* Hg3TeSe2 in Cc, valence-band holes: r2SCAN + spin-orbit coupling (remark: The undoped crystal's own electrons and holes change the coefficient by 10 μV/K or more up to 10¹⁹ per cm³ at 300 K, up to 10²⁰ at 600 K and up to 10²⁰ at 900 K, and the second set's often at heavier doping and lower temperature too. Those values, of which some even have their sign reversed, hang on the gap, and on giving electrons and holes the same relaxation time. r2SCAN can close a real gap. HSE06 gives these bands a gap of 0.01 eV) Seebeck coefficient α for a doping density of 1e+18/cm³ at 300 K -39 uV/K, Seebeck coefficient α for a doping density of 1e+19/cm³ at 300 K 100 uV/K, Seebeck coefficient α for a doping density of 1e+20/cm³ at 300 K 106 uV/K, Seebeck coefficient α for a doping density of 1e+21/cm³ at 300 K 37 uV/K
* ZrGeTeSe3 in Cmc21, at 300 K: r2SCAN+rVV10 percentage ratio of third-order to harmonic forces under classical thermal sampling 17, four-phonon share of heat-carrying phonon scattering in per cent 4, coherence contribution to lattice thermal conductivity in percent 1